{"formula": "cyclo[C(CH3)(O)CHCCHCH](ads) + O(ads) → cyclo[C(CH3)(O)CHCCCH](ads) + OH(ads) on Rh(100)", "xc": "RPBE//rev-vdW-DF2", "remark": "not checked against measurements", "reaction energy relative to isolated adsorbed species, without coadsorbate interactions [eV]": 0.00}
{"formula": "decomposition of surface-bound CHOH to surface-bound CH and OH on aluminum-terminated Ni2Al3(10-11)", "xc": "RPBE//rev-vdW-DF2", "remark": "not checked against measurements", "reaction energy relative to isolated adsorbed species, without coadsorbate interactions [eV]": -2.73}
{"formula": "reaction Mo(CH3NCH2)(N(CH3)2)3* → Mo(N(CH3)2)3* + CH3NCH2* on Mo/Si-terminated tetragonal MoSi2(110)", "xc": "rev-vdW-DF2", "remark": "this method puts whole depositions too far uphill", "reaction energy relative to isolated adsorbed species, without coadsorbate interactions [eV]": -0.89}
{"formula": "cleavage of SiH4* into SiH3* and H* on CsCl-structured RuSi(110) with Ru/Si termination and 8.2 preadsorbed Cl per nm²", "case": "0.97 nm² surface supercell", "xc": "r²SCAN+rVV10//rev-vdW-DF2", "remark": "not checked against measurements; the surface itself rearranges; the layer rearranges into a lower form than its reference; the layer has a lower arrangement that the search missed; the search may have missed a lower arrangement of the layer", "reaction energy relative to isolated adsorbed species, without coadsorbate interactions [eV]": -0.12}
{"formula": "clean Si(001)-2x1 with its in-plane lattice constant changed by −1.5%", "case": "reaction Ga (adatom) + Si (top layer) → Ga (top layer) + Si (adatom) (an adatom's exchange into the top layer), surface cell area 2.29 nm²", "xc": "HSE06-D3(BJ)//r²SCAN+rVV10", "remark": "not checked against measurements; its electronic state is in doubt", "reaction energy [eV]": 0.70}
{"formula": "surface reaction Ir(CH2CHCH2)(CO)3_ads → Ir(CH2CHCH)(CO)3_ads + H_ads on single-crystal Ir(111)", "xc": "r²SCAN+rVV10//rev-vdW-DF2", "remark": "this method puts whole depositions too far uphill; a bond is so stretched that an adsorbate may be little more than its pieces; a ligand is bound by another atom than usual", "reaction energy relative to isolated adsorbed species, without coadsorbate interactions [eV]": -0.03}
{"formula": "hydroxylated cubic bixbyite Y2O3(111) with 3.1 bridging OH groups per nm²", "case": "reaction O-H* + Y(EtCp)3 → O-Y(EtCp)2* + EtCpH (first ligand exchange), surface cell area 1.94 nm²", "xc": "HSE06-D3(BJ)//r²SCAN+rVV10", "remark": "not checked against measurements", "overall reaction energy, from separated reactants to separated products [eV]": -0.74, "E_rxn at the most stable site found (separated products vs. separated reactants) [eV]": -1.30, "reaction energy excluding product desorption (separated reactants to adsorbed products) [eV]": -1.90, "energy required to desorb the gaseous product [eV]": 1.17}
{"formula": "(101) face of α-cristobalite (SiO2) bearing 4.9 single silanols (≡Si–OH) per square nanometre", "case": "reaction O-SiH2I* + H2O2 → O-SiHI(OH)* + H2O (oxidant's insertion; following O-H* + SiH2I2 → O-SiH2I* + HI; the grafted Si is bonded to one O of the surface), 1.63 nm² surface cell", "xc": "HSE06-D3(BJ)//r²SCAN+rVV10 with a ωB97M-V cluster correction", "remark": "not checked against measurements; other bonds change too", "energy of the separated products relative to the separated reactants [eV]": -5.02, "energy change on going from infinitely separated reactants to surface-bound products, before any desorb [eV]": -5.73, "ΔE_des (gaseous product) [eV]": 0.71}
{"formula": "splitting of SiHN(CH3)2* into N(CH3)2* + SiH* on the mixed silicon/titanium-terminated Ti5Si3(0001) surface", "xc": "r²SCAN+rVV10//rev-vdW-DF2", "remark": "not checked against measurements; run without spin, with rev-vdW-DF2's change with spin added; the program warned about an electronic state", "reaction energy relative to isolated adsorbed species, without coadsorbate interactions [eV]": -0.05}
{"formula": "reaction Ru(C6H6)(chd)* + O* → Ru(C6H6)* + cyclo[CH(O)CH2CH2CHCHCH]* on Ru(10-11)", "case": "chd: 1,3-cyclohexadiene", "xc": "RPBE//rev-vdW-DF2", "remark": "this method puts whole depositions too far uphill; an adsorbate's ring lies on the surface, and has nearly left its metal", "reaction energy relative to isolated adsorbed species, without coadsorbate interactions [eV]": -0.76}
{"formula": "β-Si3N4(0001) with 6.0 NH2 and 6.0 NH per nm²", "case": "etch step (*N)ZrF3 + HCl(g) → *NH + ZrClF3(g) (HCl breaking the last Zr-N back bond; once the site has reacted with 2 HF; Zr in place of the reacting Si atom; the site also has a dative bond to *NH2), 1.50 nm² cell", "xc": "r²SCAN+rVV10", "remark": "not checked against measurements", "energy of the separated products relative to the separated reactants [eV]": 0.54}
{"formula": "Zn–acac bond cleavage (Zn(acac)* → Zn* + acac*) on the Pt(111) facet", "case": "acac: acetylacetonate", "xc": "RPBE//rev-vdW-DF2", "remark": "this method puts whole depositions too far uphill", "reaction energy relative to isolated adsorbed species, without coadsorbate interactions [eV]": 1.06}
{"formula": "clean (110) surface of IrO2", "case": "etch step *Ir + *OH + HBr(g) → *Ir-Br + H2O(g) (HBr turning OH into H2O; once the site has reacted with 1 HBr), surface unit cell of 1.20 nm²", "xc": "RPBE//r²SCAN+rVV10", "remark": "not checked against measurements", "net reaction energy including product desorption, relative to the separated reactants [eV]": 0.35, "reaction energy ΔE = E(separated products) − E(separated reactants), best site found [eV]": -0.26, "E(adsorbed products) − E(separated reactants) [eV]": -1.14}
{"formula": "SiH4* + I* → SiH3* + HI* on Mo(321) predosed to 6.3 I per nm²", "case": "1.11 nm² surface supercell", "xc": "optB88-vdW//rev-vdW-DF2", "remark": "not checked against measurements; an adsorbed state may be short-lived; it may split as it lands", "reaction energy relative to isolated adsorbed species, without coadsorbate interactions [eV]": 0.82}
{"formula": "SiF4* → SiF3* + F* elementary reaction on Si-terminated IrSi ((011) facet, axes b < a < c) with an Si precoverage of 15.3 per nm²", "case": "1.57 nm² surface supercell", "xc": "r²SCAN+rVV10//rev-vdW-DF2", "remark": "not checked against measurements; the surface itself rearranges; the layer is metastable", "reaction energy relative to isolated adsorbed species, without coadsorbate interactions [eV]": -1.30}
{"formula": "reaction Zr(Cp)* → Zr* + (Cp)* on Al-terminated D023-ZrAl3(110)", "xc": "rev-vdW-DF2", "remark": "this method puts whole depositions too far uphill", "reaction energy relative to isolated adsorbed species, without coadsorbate interactions [eV]": 1.97}
{"formula": "hydroxylated α-Al2O3 (0001) with a bridging OH density of 15.3 nm⁻²", "case": "reaction O-H* + O-Zr(OH)3* → (O)2Zr(OH)2* + H2O (condensation; following O-H* + ZrCl4 → O-ZrCl3* + HCl and then O-ZrCl3* + H2O → O-ZrCl2(OH)* + HCl and then O-ZrCl2(OH)* + H2O → O-ZrCl(OH)2* + HCl and then O-ZrCl(OH)2* + H2O → O-Zr(OH)3* + HCl; the grafted Zr is bonded to one O and two OH of the surface), 1.37 nm² surface cell", "xc": "RPBE//r²SCAN+rVV10", "remark": "not checked against measurements", "reaction energy to the separated products [eV]": 0.81, "ΔEr (to separated products, best site found) [eV]": 0.68, "ΔE to the adsorbed products (before desorption) [eV]": 0.34, "ΔE_des (gaseous product) [eV]": 0.47}
{"formula": "conversion of Si2H6* and F* to SiH3SiH2* and HF* on the Si-terminated (210) facet of HfSi (unit cell with b < c < a)", "xc": "rev-vdW-DF2", "remark": "not checked against measurements; an adsorbate has partly split", "reaction energy relative to isolated adsorbed species, without coadsorbate interactions [eV]": 1.14}
{"formula": "hydroxylated HfO2(001) of the monoclinic phase, with 7.6 bridging OH groups per nm²", "case": "reaction O-H* + O-Ti(OiPr)3* → (O)2Ti(OiPr)2* + iPrOH (later ligand exchange; following O-H* + Ti(OiPr)4 → O-Ti(OiPr)3* + iPrOH; the grafted Ti is bonded to two O and one OH of the surface), 1.06 nm² surface cell", "xc": "RPBE//r²SCAN+rVV10", "remark": "not checked against measurements", "reaction energy to the separated products [eV]": 0.30, "ΔEr (to separated products, best site found) [eV]": -0.17, "ΔE to the adsorbed products (before desorption) [eV]": 0.45, "ΔE_des (gaseous product) [eV]": -0.15}
{"formula": "Si42C10O64 model of amorphous silicon oxycarbide containing 9 at.% carbon and no hydrogen", "case": "reaction Si-O + CH3OH → Si-OCH3 + H-O of one molecule with one Si-O bond, attack at Si bearing 3 O and 1 C, leaving O attached to 2 Si with a bond angle of 125°, at one 1.68 Å bond selected for a low-energy product", "xc": "rev-vdW-DF2 on r²SCAN+rVV10 geometries", "remark": "the same calculation in r2SCAN+rVV10 missed its lab check on reaction energies; the glass is a bond-switching model", "ΔrE relative to the infinitely separated molecule and glass, negative if exoergic [eV]": -1.41}
{"formula": "ligand-elimination step Ni(CH2CHCH2)* + O* → Ni* + CH2CHCH2O* on Ni(111)", "xc": "optB88-vdW//rev-vdW-DF2", "remark": "this method puts whole depositions too far uphill", "reaction energy relative to isolated adsorbed species, without coadsorbate interactions [eV]": 0.86}
{"formula": "the reaction AlClI2* → AlClI* + I* on Al/Cu-terminated η2-CuAl(001) (axes b < c < a)", "xc": "RPBE//rev-vdW-DF2", "remark": "this method puts whole depositions too far uphill", "reaction energy relative to isolated adsorbed species, without coadsorbate interactions [eV]": 0.09}
{"formula": "the reaction NiCl* → Ni* + Cl* on Al-terminated NiAl(100)", "xc": "rev-vdW-DF2", "remark": "this method puts whole depositions too far uphill", "reaction energy relative to isolated adsorbed species, without coadsorbate interactions [eV]": -0.03}
{"formula": "hydroxylated β-Ga2O3(010), with 5.8 terminal OH and 5.8 bridging OH per nm²", "case": "reaction O-H* + SiH2Cl2 → O-SiH2Cl* + HCl (first ligand exchange), 1.37 nm² surface cell", "xc": "rev-vdW-DF2//r²SCAN+rVV10", "remark": "not checked against measurements", "ΔE from infinitely separated reactants to infinitely separated products for the best of the sites tested [eV]": -0.43}